When monolayer SnS in the SnS-type structure (ε_armchair = -2%, zigzag axis fixed, relaxed from a polar configuration) is calculated with r2SCAN+rVV10 (remark: not checked against measurements), the lattice parameter in the armchair direction is 4.249 Å, the zigzag lattice constant is 3.965 Å, the thickness measured from the bottom atomic plane to the top atomic plane is 3.00 Å, the armchair-axis polar displacement δ of the metal atoms is 0.377 Å, the in-plane polarization P_2D is 315 pC/m and the cation effective charge over the full polar displacement is 4.4 e. When a Si dangling bond (backed by three N) (charge 0; spin moment 1 μB; 2.3 Å into the amorphous Si3N4 from the interface; nearest its centre are Si at 0.0 Å, N at 1.7 Å and N at 1.8 Å) in a stack of SiO₂/Si₃N₄ stack (structure 2) is calculated with PBEsol on HSE06 geometries (remark: atoms' shifts narrowly missed their lab check; one small model of the interface), the initial-state shift in the 2p binding energy of one silicon atom caused by the defect centered 0.0 Å away is 0.17 eV, the initial-state shift in the 1s binding energy of one nitrogen atom caused by the defect centered 1.7 Å away is 0.05 eV, the change in N 1s binding energy on introducing the defect (initial-state model, 2-atom average at 1.8 Å from the defect centre) is 0.04 eV, the initial-state shift in the 1s binding energy of one oxygen atom caused by the defect centered 2.3 Å away is 0.13 eV, the initial-state shift in the 2p binding energy of one silicon atom caused by the defect centered 2.6 Å away is 0.03 eV and the change in Si 2p binding energy on introducing the defect (initial-state model, 2-atom average at 2.8 Å from the defect centre) is 0.01 eV. When an O atom (bonded to 4 Zn; 2.66 Å from the defect) at an O vacancy holding one H (charge +1; as H on metal; the missing O was bonded to 1 In, 1 Ga and 2 Zn; nearest metals Ga at 1.8 Å, Zn at 2.0 Å, In at 2.1 Å, Zn at 2.7 Å and Zn at 3.0 Å) in a-InGaZnO (In:Ga:Zn = 5:1:6) is calculated with LAK on r2SCAN geometries (remark: such values missed their lab check; a learned potential made the glass), the ¹⁷O QCC (C_Q) is -1.99 MHz. When Co on In's site in bixbyite In2O3 (Ia-3) (charge +1, spin 1/2, on the In site with 6 O at a mean 2.18 Å, about S6 symmetry, nucleus: In with 6 O at 2.17 to 2.21 Å, 5.07 Å from the atom with the most spin, mean of 6 alike) is calculated with r2SCAN on HSE06 geometries, the e²Qq/h of ¹¹⁵In is 147 MHz and the net unpaired spin inside the atomic Voronoi polyhedron is 0.000 electrons. When the reaction SiC* → C* + Si* on Ir(111) is calculated with RPBE//rev-vdW-DF2 (remark: not checked against measurements), the energy of reaction with all species adsorbed separately is -0.49 eV. We ran PBE0-D3(BJ)//ωB97X-D3(BJ) on the gas-phase dissociation AsMe2Ph → AsMePh + CH3 (remark: not checked against measurements) and found that its bond dissociation energy at 0 K is 2.58 eV. We ran r²SCAN on an O atom (bonded to 2 In and 1 Ga; 2.73 Å from the defect) at interstitial H (charge -1; as H on metal; nearest metals In at 1.8 Å, In at 2.0 Å, Ga at 2.8 Å, Zn at 3.3 Å and Zn at 3.4 Å) in a-InGaZnO (In:Ga:Zn = 4:2:3) (remark: such values missed their lab check; a learned potential made the glass; usually not the lowest form at this charge; includes a lasting rearrangement of the glass) and found that its ¹⁷O QCC (C_Q) is 5.10 MHz and its asymmetry parameter η of the electric field gradient tensor is 0.11. When reacted MeSO3H (split into CH3O2S (on Co) and OH (on Co)) on bare Co(0001) (coverage 1.19 per nm²) is calculated with r2SCAN on r2SCAN+rVV10 geometries (remark: other products may be lower), the Φ_(surface+adsorbate) is 4.02 eV. We ran r2SCAN+rVV10 on atomic Cl adsorbed on fluorinated hexagonal La2O3(0001), with 15.0 F per nm² (coverage 0.83 per nm²) (remark: not checked against measurements; one of several forms of this termination; the surface is metastable, as it has a lower form) and found that its adsorption energy, defined as E(adsorbate/surface) − E(surface) − E(free adsorbate) is -1.49 eV and its adsorption energy relative to ½ Cl₂ is -0.18 eV. When the reaction CHOH* → CH* + OH* on Si-terminated NbSi2(10-12) is calculated with harmonic transition-state theory on RPBE//rev-vdW-DF2, the log10 of the site-normalized backward rate constant in s⁻¹ at unit coverages, 300 °C is -7.7. When an O atom (neighbours Ga at 1.83 Å (which has 4 O), Ga at 1.92 Å (4 O), In at 2.12 Å (5 O); 3.94 Å from the defect) at an O vacancy (charge +2; the missing O was bonded to 1 In and 2 Ga; nearest metals Ga at 1.7 Å, Ga at 1.8 Å, In at 2.1 Å, Ga at 3.0 Å and Ga at 3.2 Å) in a-In-Ga-O (cation ratio In:Ga = 1:1) is calculated with r2SCAN ΔSCF (remark: not checked against measurements; a learned potential made the glass; without the cell's charged background, about 0.2 eV higher per unit of positive charge), the O 1s core-level shift (CLS) from the mean O binding energy in the pristine film is 0.55 eV. We ran LAK on Au₂TiAl (Fm3̄m, cubic) (DFT-r2SCAN optimised crystal structure) (remark: the lattice has imaginary phonons at 295 K in one or more functionals) and found that its specific Sharvin conductance, (001) plane is 0.535 ×10¹⁵ S/m², its specific Sharvin conductance, (110) plane is 0.552 ×10¹⁵ S/m² and its specific Sharvin conductance, (111) plane is 0.588 ×10¹⁵ S/m². When aqueous acid attack by H₃O⁺ on cluster-modeled low-k organosilicate (Si(CH₃)₂(OH)-CH₃) with hydrolytic Si-C bond rupture (microsolvated by 3 additional H2O, c(etchant) = 1 mol/L, dissociative path) is calculated with ωB97M-V/C-PCM//B3LYP-D4 (remark: this method missed its lab check; no saddle was found, so a constrained structure stands in for it; probably too high, as the hydronium must stay beside the bond), the TS3 free energy relative to the reactants at infinite separation (Si-O bond-forming step with H transfer, T = 25 °C) is 123.5 kJ/mol. We ran PBE0-D3(BJ)//ωB97X-D3(BJ) on the ligand redistribution MoF₆(g) + SiH(CH₃)₃(g) → MoHF₅(g) + SiF(CH₃)₃(g) (remark: not checked against measurements; part of the path wasn't followed, so the barrier may be higher) and found that its enthalpy barrier at 298 K with respect to the free reactants on the singlet potential energy surface is 55.0 kJ/mol. We ran LDA on PBEsol geometries on a random distribution of aluminum vacancies in RuAl (Pm3̄m, cubic) (Al-site fraction 12%, overall site fraction 6.1/100) (remark: run without spin, though such a defect may be magnetic) and found that its Fermi-level DOS per atom is 0.87 states/(eV atom). When wurtzite AlN with 16.7% B on the cation sublattice, the B atoms filling neighboring basal planes in turn (fully relaxed Al₄₀B₈N₄₈ supercell, single-domain) is calculated with LDA (remark: the same calculation in r2SCAN+rVV10 missed its lab check), the piezoelectric charge constant d33 is 5.9 pm/V, the piezoelectric charge constant d31 is -2.3 pm/V, the piezoelectric charge constant d15 is -3.4 pm/V and the d33,f (clamped film, along c) is 4.50 pm/V.